{"compound": "chalcopyrite GaAlP2", "method": "r2SCAN meta-GGA", "largest shear thickness coupling k2 [%]": 0.1, "largest clamped film e31f [C/m²]": 0.07, "largest harvesting figure [GPa]": 0}
{"compound": "BaP", "space_group": "P-62m, hexagonal", "method": "r2SCAN+rVV10 and r2SCAN", "largest shear thickness coupling k2 [%]": 0.8, "largest clamped film e31f [C/m²]": 0.17, "largest harvesting figure [GPa]": 0.28}
{"compound": "W2TeSe3", "space_group": "P3m1", "method": "r2SCAN+rVV10 and r2SCAN", "largest shear thickness coupling k2 [%]": 0.3, "largest clamped film e31f [C/m²]": 0.04, "largest harvesting figure [GPa]": 0.01}
{"compound": "LaYS2F2", "space_group": "P4mm, tetragonal", "method": "r2SCAN meta-GGA", "largest shear thickness coupling k2 [%]": 0.2, "largest clamped film e31f [C/m²]": 0.21, "largest harvesting figure [GPa]": 0.33}